According to ωB97X-D3(BJ), the transition state of the gas-phase ligand exchange MoH2Cp2 + AlH3 → MoH3Cp + AlH2Cp (singlet path, step 2 of 2) has a Al-C distance (bond that the reaction forms) of 1.97 Å and a Al-C Mayer bond order (bond that the reaction forms) of 0.99.

At the PBE0-D3(BJ) level, gaseous AlMe2Cl(py) (py: pyridine) shows a Al-C distance (centre to ligand) of 1.963 Å, a Al-Cl distance (centre to ligand) of 2.168 Å, a Al-N distance (centre to ligand) of 2.036 Å, an intrinsic atomic orbital charge on the central Al of 1.04 e and a Bader charge on the central Al of 2.37 e.

According to ωB97X-D3(BJ), gaseous AlMe(hfac)⁺ (singlet, cation of: (hexafluoroacetylacetonato)(methyl)aluminium) has a Al-C distance (center to ligand) of 1.896 Å, a Al-O distance (center to ligand) of 1.765 Å, a smallest C-Al-O angle of 131 degrees, a largest C-Al-O angle of 132 degrees and a O-Al-O angle of 97 degrees.

According to ωB97X-D3(BJ), gaseous Al(nPr)Cl2 (name: dichloro(propyl)aluminium) has a Al-C distance (center to ligand) of 1.933 Å, a Al-Cl distance (center to ligand) of 2.092 Å, a smallest C-Al-Cl angle of 120 degrees, a largest C-Al-Cl angle of 124 degrees and a Cl-Al-Cl angle of 116 degrees.

At the ωB97X-D3(BJ) level, gaseous Al(tBu)2⁻ (singlet, anion of: bis(tert-butyl)aluminium) shows a Al-C distance (center to ligand) of 2.115 Å and a C-Al-C angle of 106 degrees.

According to ωB97X-D3(BJ), the metathesis reaction AlH(CH3)2 + SiH2Cl2 → AlH(CH3)Cl + SiH2ClCH3 in the gas phase has a Al-C distance (reacting bond in the first reactant) of 1.95 Å, a Al-C Mayer bond order (reacting bond in the first reactant) of 1.06, a Hirshfeld charge on the Al in the first reactant of 0.55 e, a Si-Cl distance (reacting bond in the second reactant) of 2.04 Å, a Si-Cl Mayer bond order (reacting bond in the second reactant) of 1.18 and a Hirshfeld charge on the Si in the second reactant of 0.35 e.

According to ωB97X-D3(BJ), the transition state of the gas-phase ligand metathesis of Sn(CH3)4 with AlH3 yielding SnH(CH3)3 and AlH2(CH3) (singlet reaction channel) has a Al-C distance (forming bond) of 2.07 Å and a Al-C Mayer bond order (forming bond) of 0.71.

At the ωB97X-D3(BJ) level, gaseous AlMe2(OtBu) (name: (tert-butoxo)dimethylaluminium) shows a Al-C distance (center to ligand) of 1.953 Å, a Al-O distance of 1.697 Å, a C-Al-C angle of 122 degrees, a smallest C-Al-O angle of 116 degrees and a largest C-Al-O angle of 122 degrees.

At the ωB97X-D3(BJ) level, gaseous Al(vinyl)Cl2 (name: dichloro(vinyl)aluminium) shows a Al-C distance (center to ligand) of 1.916 Å, a Al-Cl distance (center to ligand) of 2.083 Å, a smallest C-Al-Cl angle of 120 degrees, a largest C-Al-Cl angle of 123 degrees and a Cl-Al-Cl angle of 118 degrees.

At the ωB97X-D3(BJ) level, the product complex of the gas-phase ligand exchange Ir(EtCp)(chd) + Al(CH3)3 → Ir(CH3)(chd) + Al(EtCp)(CH3)2 (singlet; chd: 1,3-cyclohexadiene) shows a Al-C distance (bond that the reaction forms) of 2.18 Å and a Al-C Mayer bond order (bond that the reaction forms) of 0.70.

At the ωB97X-D3(BJ) level, gaseous Al(CH2SiMe3)Cl2⁻ (doublet, anion of: dichloro(trimethylsilylmethyl)aluminium) shows a Al-C distance (center to ligand) of 1.990 Å, a Al-Cl distance (center to ligand) of 2.214 Å, a smallest C-Al-Cl angle of 107 degrees, a largest C-Al-Cl angle of 110 degrees and a Cl-Al-Cl angle of 106 degrees.

At the ωB97X-D3(BJ) level, the gas-phase reaction Al(CH3CH(CH3)O)(CH3)2 + SiF(OH)(OSiH3)2 → Al(OSiF(OSiH3)2)(CH3CH(CH3)O)(CH3) + CH4 (second reactant: a molecular model of a silanol beside a fluoride; surface modeled: silica) shows a Al-C distance (reacting bond in the first reactant) of 1.95 Å, a Al-C Mayer bond order (reacting bond in the first reactant) of 1.08, a Hirshfeld charge on the Al in the first reactant of 0.61 e, a H-O distance (reacting bond in the second reactant) of 0.96 Å and a H-O Mayer bond order (reacting bond in the second reactant) of 0.93.

At the ωB97X-D3(BJ) level, the reactant complex of the gas-phase ligand exchange RuCp2 + AlCl3 → RuCpCl + AlCpCl2 (total electron spin 0) shows a Al-C distance (bond that the reaction forms) of 2.22 Å and a Al-C Mayer bond order (bond that the reaction forms) of 0.54.

According to ωB97X-D3(BJ), the gas-phase formation of Al(C2H5)2I and C2H6 from Al(C2H5)3 and HI by protonolysis has a Al-C distance (reacting bond in the first reactant) of 1.96 Å, a Al-C Mayer bond order (reacting bond in the first reactant) of 1.03, a Hirshfeld charge on the Al in the first reactant of 0.57 e, a H-I distance (reacting bond in the second reactant) of 1.61 Å and a H-I Mayer bond order (reacting bond in the second reactant) of 0.99.

At the ωB97X-D3(BJ) level, the metathesis reaction Al(CH3)2Cl + AlI3 → Al(CH3)ClI + Al(CH3)I2 in the gas phase shows a Al-C distance (reacting bond in the first reactant) of 1.94 Å, a Al-C Mayer bond order (reacting bond in the first reactant) of 1.10, a Hirshfeld charge on the Al in the first reactant of 0.58 e, a Al-I distance (reacting bond in the second reactant) of 2.43 Å, a Al-I Mayer bond order (reacting bond in the second reactant) of 1.29 and a Hirshfeld charge on the Al in the second reactant of 0.35 e.

At the PBE0-D3(BJ) level, gaseous AlMe3(PH3) shows a Al-C distance (centre to ligand) of 1.976 Å, a Al-P distance (centre to ligand) of 2.581 Å, an intrinsic atomic orbital charge on the central Al of 0.96 e and a Bader charge on the central Al of 2.31 e.